Computed values

Task: estimate the r2SCAN (on a learned potential's structures, which DFT didn't relax again where its forces were small, with any size correction from that potential's own relaxations) result for Ca2V3O8 (C2/m).
Answer: Em(V_O) along the lowest-barrier path 0.36 eV

Task: estimate the r2SCAN (on a learned potential's structures, which DFT didn't relax again where its forces were small, with any size correction from that potential's own relaxations) result for Sc2O3 (R-3c) (ion: O, by: vacancy, directions: 1).
Answer: Em(V_O) along the lowest-barrier path 0.89 eV

Q: What does r2SCAN (on a learned potential's structures, which DFT didn't relax again where its forces were small, with any size correction from that potential's own relaxations) give for Ba4PdTaO8 (Cmmm) (remark: here with no correction for the supercell's size)?
A: The Em(V_O) along the lowest-barrier path is 1.45 eV.

Task: estimate the r2SCAN (on a learned potential's structures, which DFT didn't relax again where its forces were small, with any size correction from that potential's own relaxations) result for Gd3GaO6 (Cmc2_1) (remark: here with no correction for the supercell's size).
Answer: Em(V_O) along the lowest-barrier path 0.78 eV